Calculated properties

| Compound | Symmetry | Theory | Result |
|---|---|---|---|
| GdRuSi | P4/nmm, no. 129 | r²SCAN | CIE 1976 lightness 73; CIELAB a* (+ red, − green) -3; CIELAB b* 6; CIE 1976 a,b chroma 6 |
| La3CuSn2 | Pnma | r²SCAN | calculated E_g (with SOC) 0.00 eV |
| MgAg3Al2 | P63/mmc, no. 194 | r²SCAN | incompressibility 82 GPa |
| Hf6WSb2 | P-62m | r²SCAN | real permittivity ε′ at 633 nm 1.8; imaginary part of the dielectric function at 633 nm 21 |
| CuGa2Se3Br | Cm, no. 8 | r2SCAN+rVV10 | magnitude of C_Q(Br) 260 MHz; highest zero-field quadrupole resonance frequency of the Br nuclei 139 MHz |
| V2FeRuAs2 | Pm, no. 6 | r2SCAN+SOC | spin splitting of the valence band 0.00 meV; spin splitting Δ_CB 0.00 meV |
| NbVRh2 | P4/mmm | r²SCAN | principal component of the electric field gradient at the niobium site -1.46 ×10²¹ V/m²; asymmetry parameter of the electric field gradient at Nb 0.17; magnitude of C_Q(Nb) 11.3 MHz; highest zero-field quadrupole resonance frequency of the Nb nuclei 1.87 MHz; principal component of the electric field gradient at the vanadium site 0.72 ×10²¹ V/m²; asymmetry parameter of the electric field gradient at V 0.30 |
| MnAlF5 | Cmcm, no. 63 | r2SCAN+U | magnitude of C_Q(Al) 3.45 MHz; highest zero-field quadrupole resonance frequency of the Al nuclei 1.03 MHz |
| Ba2Mg12In7 | P-3, no. 147 | r²SCAN | principal component of the electric field gradient at the barium site -4.06 ×10²¹ V/m²; asymmetry parameter of the electric field gradient at Ba 0.00; magnitude of C_Q(Ba) 23.2 MHz; highest zero-field quadrupole resonance frequency of the Ba nuclei 11.6 MHz |
| SnSiF6 | Fm-3m, no. 225 | r²SCAN | density-of-states mass of conduction electrons 2.0 m_0; N_c at room temperature 7e+19 cm⁻³; energy separation to the next conduction band 1.29 eV; hole effective mass m_h* 2.9 m_0; effective hole mass for density of states calculations 11 m_0; effective valence band density of states (300 K) 9.1e+20 cm⁻³ |
| TiWMn | I4mm, no. 107 | r²SCAN | incompressibility 231 GPa |
| Mg3Cu8In | P3m1 | r²SCAN | number of electrons in occupied 3d states per Cu atom 9.8; copper 3d band centre (filled states only, Fermi level at zero) -3.11 eV; number of electrons in occupied 5s states per In atom 1.4; indium 5s band centre (filled states only, Fermi level at zero) -6.05 eV; number of electrons in occupied 5p states per In atom 3.2; indium 5p band centre (filled states only, Fermi level at zero) -3.33 eV |